With rev-vdW-DF2, we obtain for the reaction SiCl4* → SiCl3* + Cl* on Ni/Si-terminated NiSi(111) precovered with 6.9 Cl per nm² (1.16 nm² cell) (remark: this method missed its lab check on clean surfaces' barriers; the saddle has no imaginary mode on a rigid slab; the saddle is mainly another motion than the bond's breaking) an activation barrier from the adsorbed reactant of 2.06 eV, an energy of the transition state relative to the gas-phase reactant of 1.69 eV and an energy of the transition state less that on the clean surface, both relative to the gas of 1.58 eV. With DFT (r2SCAN), we obtain for interstitial H near the SiO2/(001) Si interface compressed biaxially by 1.5% (position 5.7 Å into a-SiO2 from interface 1, 1 O nearest neighbours at charge +1, 1 Si nearest neighbours at charge -1, E_F at the top of the Si valence band, chemical potential set by H2 molecules) (remark: one site in one model; its depth differs with its charge; not checked against measurements) a formation energy (charge -1) of 2.36 eV. With r2SCAN+rVV10, we obtain for the band of the Si-O stretch of OH bonded to Si (mixed with the motion of the slab's own bonds; bend of OH bonded to Si; 5 modes per cell) at the reacting site before the step O-H* + HfCl4 → O-HfCl3* + HCl on amorphous SiO2 surface carrying 4.1 × 10¹⁴ OH/cm² (1.5 nm² per periodic cell) (remark: such values missed their lab check in r2SCAN+rVV10; one small patch, and a learned potential made the glass) a harmonic wavenumber of the band's lowest mode of 941 cm-1, a harmonic wavenumber of the band's highest mode of 986 cm-1, a harmonic wavenumber (as seen by a field normal to the surface) of 973 cm-1 and a harmonic wavenumber (as seen by a field parallel to the surface) of 957 cm-1. With r2SCAN ΔSCF on r2SCAN+rVV10 geometries, we obtain for an N atom (in C9H24N3Zr; bonded to 2 C and Zr; accepting an H bond from O; one of 3 alike) of the adsorbed product of the step O-H* + Zr(NEtMe)4 → O-Zr(NEtMe)3* + HNEtMe on (0001)-oriented α-Al2O3 with its surface hydroxylated to 15.3 bridging OH per nm² (adsorption density 0.73 nm⁻²) (remark: its lab check passed, but had no case like this; the product may have lower forms) a core-level N 1s binding energy (from the vacuum level of the adsorbate-free surface, calibrated to one measured line) of 401.25 eV. With r2SCAN-D4/SMD//B3LYP-D4, we obtain for the NH3-assisted hydrolysis of the Si–Si bond in the silicon cluster model SiH(SiH3)F-SiH3 in aqueous solution (associative attack at 1 molar etchant, with 3 more water molecules included explicitly) (remark: this method missed its lab check) a Gibbs energy of the reactant complex relative to the separated reactants (25 °C) of 21.7 kJ/mol, a Gibbs energy of the first transition state relative to the separated reactants (Si-O forms and H transfer, 25 °C) of 17.5 kJ/mol, a Gibbs energy of the intermediate relative to the separated reactants (adduct, 25 °C) of 15.5 kJ/mol, a Gibbs energy of the second transition state relative to the separated reactants (Si-Si breaks and H transfer, 25 °C) of 47.2 kJ/mol and a Gibbs energy of the product complex relative to the separated reactants (25 °C) of -89.1 kJ/mol. With binary-encounter-Bethe (BEB) theory on G0W0 levels//ωB97X-D3(BJ), we obtain for gaseous MoCl5(thf) (name: pentachloro(tetrahydrofuran)molybdenum) (remark: not checked against measurements) a total electron-impact ionization cross section at 70 eV of 35.3 Å², a total electron-impact ionization cross section at 100 eV of 34.1 Å², a total electron-impact ionization cross section at 200 eV of 26.7 Å², a total electron-impact ionization cross section at 500 eV of 15.5 Å² and a total electron-impact ionization cross section at 1000 eV of 9.32 Å². With PW6B95-D3(BJ)//ωB97X-D3(BJ), we obtain for the reactant complex of the gas-phase ligand exchange Rh(acac)(cod) + AlCl3 → Rh(cod)Cl + Al(acac)Cl2 (singlet; acac: acetylacetonate, cod: 1,5-cyclooctadiene) (remark: not checked against measurements) an enthalpy at 298 K relative to the separated reactants of -148.1 kJ/mol. With LAK with a full core hole on r2SCAN geometries, we obtain for an O atom (neighbours In at 2.12 Å (which has 6 O), In at 2.15 Å (4 O), In at 2.22 Å (6 O), In at 2.33 Å (5 O); 2.38 Å from the defect) at an O vacancy (charge 0; the missing O was bonded to 4 In; nearest metals In at 1.6 Å, In at 1.9 Å, In at 2.0 Å, In at 2.7 Å and In at 3.6 Å) in a-InGaZnO (In:Ga:Zn = 4:1:1) (1 eV line broadening, absolute energy scale set by the measured peak of ZnO) (remark: not checked against measurements; a learned potential made the glass) a peak cross-section of the O K-edge absorption (1st of 4 peaks) of 0.82 Mb, a peak cross-section of the O K-edge absorption (2nd of 4 peaks) of 0.71 Mb, a peak cross-section of the O K-edge absorption (3rd of 4 peaks) of 0.99 Mb and a peak cross-section of the O K-edge absorption (4th of 4 peaks) of 0.30 Mb. With binary-encounter-Bethe (BEB) theory on G0W0 levels//ωB97X-D3(BJ), we obtain for gaseous Hf(SH) (name: (sulfanyl)hafnium) (remark: not checked against measurements) a total electron-impact ionization cross section at 50 eV of 11.4 Å², a total electron-impact ionization cross section at 70 eV of 11.1 Å², a total electron-impact ionization cross section at 100 eV of 10.1 Å², a total electron-impact ionization cross section at 200 eV of 7.33 Å², a total electron-impact ionization cross section at 500 eV of 4.05 Å² and a total electron-impact ionization cross section at 1000 eV of 2.40 Å². Calculations on a Pca2_1 HfO2 (111) slab in vacuum (3 cation layers) (bulk P along [001], 4 surface oxygen per face per 45 Å² cell replaced, each by 2 fluorine atoms) with r2SCAN+rVV10 (remark: not checked against measurements; it may have no barrier to the lower form; only metastable) yield a polar displacement in the film's middle as a share of the bulk's (along the bulk's direction) of 77 %, a polar displacement of the cations relative to the anions in the film's middle (in-plane magnitude) of 0.194 Å and a polar displacement of the cations relative to the anions in the film's middle (toward the positive face) of 0.118 Å. With DFT (r2SCAN), we obtain for an O atom (bonded to 1 In and 2 Ga; 2.57 Å from the defect) at interstitial H (charge -1; as a hydroxyl; nearest metals Ga at 2.3 Å, Ga at 2.5 Å, In at 2.5 Å, In at 3.2 Å and In at 3.2 Å) in amorphous indium-gallium oxide (1:1 In:Ga) (remark: such values missed their lab check; a learned potential made the glass; metals trap two of the electrons, and in HSE06 such forms are almost never as stable as charge +1; includes a lasting rearrangement of the glass) a quadrupole coupling C_Q of ¹⁷O of 4.89 MHz and a field-gradient asymmetry η of 0.56. With r2SCAN with a full core hole, we obtain for an O atom (neighbours Ga at 1.82 Å (which has 4 O), Zn at 1.89 Å (4 O), Zn at 1.96 Å (4 O)) in amorphous Ga-Zn oxide (Ga:Zn = 1:1) (defect-free, quenched sample 4, 1 eV broadening, energy scale calibrated to ZnO's measured peak) (remark: such values missed their lab check; a learned potential made the glass) an onset of the O K-edge absorption (where the cross-section reaches 0.25 Mb) of 532.39 eV, a centroid of the O K-edge absorption (over 528 to 548 eV) of 538.64 eV, a peak energy of the O K-edge absorption (1st of 4 peaks) of 534.0 eV, a peak energy of the O K-edge absorption (2nd of 4 peaks) of 537.5 eV, a peak energy of the O K-edge absorption (3rd of 4 peaks) of 541.2 eV and a peak energy of the O K-edge absorption (4th of 4 peaks) of 544.4 eV. With DFT (r2SCAN), we obtain for Si on P's site at the In core of the 30° Shockley partial in InP in F-43m (Burgers vector 1/6⟨112⟩, line along ⟨110⟩, glide plane (111), core structure: glide set, with its core atoms paired along the line, one defect per 16.7 Å of line) (remark: not checked against measurements; includes the potential of a charged line, which depends on the cell) a transition level above the bulk valence band (+1/-1, at the core) of 0.81 eV. With r2SCAN+rVV10//rev-vdW-DF2, we obtain for the reaction Mo((CH3)3CN)2(N(CH3)2)2* → Mo((CH3)3CN)2(N(CH3)2)* + N(CH3)2* on Mo(321) precovered with 9.0 NH per nm² (slab cell with a surface area of 1.67 nm²) (remark: the same calculation in rev-vdW-DF2 missed its lab check on clean surfaces' barriers; the layer rearranges into a higher form than its reference, and a lower one may exist; it may split as it lands; the search may have missed a lower arrangement of the layer) an activation barrier from the adsorbed reactant of 0.38 eV. Calculations on the N–Zn complex (N_O–Zn_Ga) in IGZO (InGaZnO4) in P2/m (ordered-cation cell, O site, neighbours 2 Ga + 2 Zn, d_avg = 1.99 Å, M = 2 μB (q = +2), M = 1 μB (q = +1), metastable at q = +2) with DD-r2SCAN (remark: one charge is never the lowest (negative U); such values missed their lab check) yield a vertical emission energy if radiative (electron capture at charge +2) of 0.82 eV, a vertical photoionization energy (electron release from charge +1) of 3.70 eV, a vertical emission energy if radiative (hole capture at charge +1) of 0.38 eV and a vertical photoionization energy (hole release from charge +2) of 3.26 eV. With HSE06 on r2SCAN geometries, we obtain for an O atom (bonded to 1 In and 2 Ga; 3.10 Å from the defect) at an O vacancy holding one H (charge -1; as H on metal; the missing O was bonded to 1 In, 1 Ga and 1 Zn; nearest metals In at 1.6 Å, Zn at 1.9 Å, Ga at 2.1 Å, Ga at 3.1 Å and Ga at 3.3 Å) in amorphous In-Ga-Zn oxide (In:Ga:Zn = 1:2:1) (remark: such values missed their lab check; a learned potential made the glass; it may ionize in a larger cell; metals trap two of the electrons, and in HSE06 such forms are almost never as stable as charge +1; includes a lasting rearrangement of the glass) a quadrupole coupling C_Q of ¹⁷O of 4.81 MHz. With rev-vdW-DF2, we obtain for the reaction HF* → F* + H* on Al/Cu-terminated η2-CuAl(001) (axes b < c < a) (remark: this method missed its lab check) an activation barrier from the adsorbed reactant of 0.07 eV and an energy of the transition state relative to the gas-phase reactant of -0.35 eV. With r2SCAN on HSE06 geometries, we obtain for Mo on Si's site in 3C-SiC in F-43m (3C polytype, charge +1, spin 1/2, about D2d symmetry, nucleus: C with 4 Si at 1.87 to 1.89 Å, 4.77 Å from the atom with the most spin, mean of 8 alike) (remark: in a test radical the isotropic part was over 25% off the all-electron value) an isotropic ¹³C hyperfine coupling a of 3.41 MHz and an axial ¹³C hyperfine coupling b (A∥ = a + 2b) of 0.41 MHz. With r2SCAN+rVV10 on rev-vdW-DF2 geometries, we obtain for an ordered monolayer of the carboxylic acid C7H5F9O2 (R-COOH → RCOO* + ½ H2, R = 1H,1H,2H,2H-perfluorohexyl) on clean Ir(111) single-crystal surface (remark: not checked against measurements; a thicker slab probably binds a little more strongly; a small difference, which magnifies errors) a reaction energy per added molecule (on going from 2.24 to 2.62 per nm², negative if favourable) of -1.6 eV and a reaction energy per added molecule (on going from 2.62 to 3.14 per nm², negative if favourable) of -1.7 eV. With HSE06 on r2SCAN geometries, we obtain for a Ga atom (bonded to 5 O; 2.33 Å from the defect) at interstitial H (charge -1; as a hydroxyl; nearest metals Zn at 2.3 Å, Ga at 2.3 Å, In at 2.5 Å, Ga at 2.8 Å and Ga at 3.0 Å) in a-InGaZnO (In:Ga:Zn = 1:4:1) (remark: such values missed their lab check; a learned potential made the glass; metals trap two of the electrons, and in HSE06 such forms are almost never as stable as charge +1) a quadrupole coupling C_Q of ⁷¹Ga of 23.6 MHz. Calculations on a bilayer of GaSe-type GaInSe2 (Se-In-Ga-Se from the bottom) on GaSe-type GaInSe2 (Se-Ga-In-Se from the bottom) midway between AbbA BaaB and AbbA CbbC stacking (sites lettered from the bottom, anions in capitals) with HSE06-D3(BJ) on r2SCAN+rVV10 geometries (remark: not checked against measurements; sensitive to the layer spacing, which this method didn't relax) yield an energy relative to AbbA BaaB stacking of 21.75 meV per unit cell. Calculations on the reaction SiH3Cl* → SiH3* + Cl* on Si-terminated Mo3Si(110) precovered with 3.0 CO per nm² (1.35 nm² cell) with rev-vdW-DF2 yield a Si-Cl distance in the transition state (breaking bond) of 2.67 Å, a magnitude of the transition state's imaginary frequency (rigid slab) of 75 cm-1, a net Bader charge on the adsorbate in the transition state of -0.75 e and a zero-point correction to the forward barrier of -0.03 eV. With rev-vdW-DF2//r2SCAN+rVV10, we obtain for the reaction Sc* + 3 F* + CH3CN(g) → Sc vacancy + ScF3(CH3CN)(g) at a top Sc atom (originally bonded to 5 F) on (100) ScF3 at the fivefold site (1.62 nm² slab cell) (remark: not checked against measurements; includes a rearrangement of the surface; the vacancy's form may be peculiar to r2SCAN+rVV10) an overall reaction energy per atom removed of 3.81 eV. With r2SCAN ΔSCF on r2SCAN+rVV10 geometries, we obtain for a Si atom (bonded to N and 3 C) of intact adsorbed SiMe3(NMe2) on uncovered (111) face of platinum (adsorption density 0.94 nm⁻²) (remark: its lab check passed, but had no case like this) a core-level Si 2p3/2 binding energy (from the Fermi level, calibrated to one measured line) of 100.58 eV. Calculations on the product complex of the gas-phase ligand exchange InCl3 + GeH4 → InHCl2 + GeH3Cl (singlet) with PW6B95-D3(BJ)//ωB97X-D3(BJ) (remark: not checked against measurements) yield an enthalpy at 298 K relative to the separated reactants of -23.1 kJ/mol. With ωB97M-V/C-PCM//B3LYP-D4, we obtain for the reaction of the F⁻ anion with SiF3–NHCH3 (model compound for SiCN) that cleaves the Si–N linkage in water (associative alternative to the lowest reaction path identified, at 1 M etchant with 3 more explicit waters) (remark: this method missed its lab check; ωB97M-V's Si-N barriers are far below those from measured etch rates) a Gibbs energy barrier at 25 °C (largest rise from the reactants or any minimum reached first) of 40.2 kJ/mol. Calculations on niobium nitride (NbN) in Fm-3m ((100) equi-biaxial tensile straining with free Poisson relaxation perpendicular to the plane) with DFT (r2SCAN) (remark: in r2SCAN the structure is unstable, or nearly so, even before it's strained) yield a mean in-plane true stress (at 12% biaxial strain) of 38.9 GPa, a mean in-plane true stress (at 14% biaxial strain) of 39.6 GPa, a mean in-plane true stress (at 16% biaxial strain) of 38.9 GPa and a mean in-plane true stress (at 18% biaxial strain) of 38.0 GPa. Calculations on the reaction Ru(cymene)(chd)* → Ru(cyclo[C(C(CH3)2)CHCHC(CH3)CHCH])(chd)* + H* on Ru(0001) precovered with 5.0 O per nm² (1.59 nm² cell, chd: 1,3-cyclohexadiene, cymene: p-cymene) with rev-vdW-DF2 yield a C-H distance in the transition state (breaking bond) of 1.56 Å, a magnitude of the transition state's imaginary frequency (rigid slab) of 849 cm-1, a net Bader charge on the adsorbate in the transition state of 0.00 e and a zero-point correction to the forward barrier of -0.19 eV. Calculations on the gas-phase reaction SiF3CH3 + HF → SiF4 + CH4 with CCSD(T)//ωB97X-D3(BJ) yield a reaction enthalpy at 298 K of -131.7 kJ/mol. Calculations on the C–vacancy complex (C_N–V_O) in sinoite (disilicon dinitride oxide) (most stable configuration of each charge state) with DFT (r2SCAN) (remark: not checked against measurements) yield a transition level above valence band (0/-1) of 2.06 eV, a pressure coefficient of the transition level's height above the valence band (0/-1) of 21 meV/GPa and a pressure coefficient of the transition level's depth below the conduction band (0/-1) of 46 meV/GPa. With r2SCAN+rVV10, we obtain for rs-AlN with 8.33 cation% Fe (cell and ions relaxed to zero stress, single Al44Fe4N48 SQS cell) (remark: an electronic state is unsure) a mean Bader charge of Al of 2.54 e, a mean Bader charge of Fe of 1.54 e and a mean Bader charge of N of -2.46 e. Calculations on near-interfacial O_i defect in an a-HfO2/a-InGaZnO4 stack (4.5 Å from interface 2 in a-InGaZnO4, bonded to 2 O for q = +2 and to 1 In + 2 Zn for q = -2) with HISS (remark: one site in one model; the defect moves or rebonds away from this site; not converged with the cell's size; its depth differs with its charge; the same calculation in HSE06 missed its lab check) yield an effective correlation energy U (charge -1) of -0.13 eV.